First-principles data

According to r2SCAN meta-GGA, triclinic LaTa7O19 [P1, #1] (temperature: 300) has a phonon thermal conductivity κph in the direction where it is highest, from the Boltzmann equation with r2SCAN at 300 K of 9.06 W/mK, an average lattice thermal conductivity κL at 300 K without isotope scattering (Boltzmann transport equation, r2SCAN) of 4.56 W/mK, a four-phonon scattering fraction for heat-carrying modes at 300 K from the Boltzmann transport equation with r2SCAN of 7.9 %, a phonon mean free path at 50% cumulative lattice thermal conductivity at 300 K (BTE, r2SCAN) of 16.2 nm, a κL along a at 300 K (BTE, r2SCAN) of 2.17 W/mK and a lattice contribution to the thermal conductivity along b at 300 K (Boltzmann transport, r2SCAN meta-GGA) of 9.05 W/mK.